{"formula": "amorphous SiO2 with 4.1 OH per nm²", "case": "MoOF4 adsorbed on a full inhibitor layer of bis(dimethylamino)dimethylsilane (bound by SiMe2(NMe2)2 + H* → SiC4H12N* + C2H7N; 2.1 per nm²), 1.45 nm² cell", "xc": "transition-state theory on r²SCAN+rVV10", "remark": "not checked against measurements; one patch of a glass that a learned potential made; the slab has a lower form; with estimated vibrations", "Arrhenius activation energy E_a,des for desorption of the intact molecule, T = 400 °C [eV]": 1.09, "log10(ν_des / s⁻¹) for desorption of the intact molecule at 400 °C": 18.1, "log10 k_des (k_des in s⁻¹) for desorption of the intact molecule at 250 °C": 7.6, "log10 k_des (k_des in s⁻¹) for desorption of the intact molecule at 400 °C": 9.9, "log10 k_des (k_des in s⁻¹) for desorption of the intact molecule at 550 °C": 11.4}